Simulation summary

With PBEsol+DMFT, we obtain for the ruthenium rhodium chromium phosphide RuRhCr2P4 (space group Pm, monoclinic) (remark: not the ground state) a calculated band gap of 0.00 eV.
Calculations on the intermetallic MnFe3Ni2(110) surface (space group P4mm, tetragonal) (film 8.0 angstroms in thickness) with r²SCAN yield a magnetization M of 2.41 μB per atom.
Calculations on the intermetallic BaPdAg2(10-10) surface (space group R-3m, rhombohedral) (film 8.0 angstroms in thickness) with rev-vdW-DF2 yield a N(E) within ~0.2 eV of EF of 0.370 states/eV per atom.
Calculations on the MgSc4C2S(11-20) surface (space group P-6m2, hexagonal) (film 8.4 angstroms in thickness) with HSE yield a work function φ of 3.13 eV.